Formula & Theory & Remark & ΔH‡_298 (single step) [kJ/mol] \\
\hline
the gas-phase reaction AlH2(MeCp) → AlH + cyclo[C(CH3)CHCH2CHCH] & RPBE//PBE0-D3(BJ) & the same calculation in ωB97M-V missed its lab check on main-group barriers; a bond opens before this saddle, over an unknown barrier & 182.5 \\